{"compound": "slab model of the orthorhombic Pca21 HfO2 (010) surface (free-standing, 8 cation layers)", "system": "polar axis c, with 2 × (O replaced by 2 F) on each face per 26 Å² cell", "method": "r²SCAN on r²SCAN+rVV10 geometries", "remark": "not checked against measurements", "γ_surf (mean of both faces, relative to the crystal and free HF and H2O at 0 K) [J m-2]": -1.2, "formation energy relative to bulk monoclinic P21/c and gas-phase HF and H2O at 0 K [meV per cation]": -182.9, "bulk energy difference ΔE, parent phase minus monoclinic (P21/c) phase [meV per cation]": 61.7, "substitution energy per O replaced with 2 F, relative to the clean slab, with HF as reactant and H2O as by-product (negative if exothermic) [eV]": -2.686, "absolute electrostatic potential energy difference between the vacuum regions on either side of the slab [eV]": 0.00}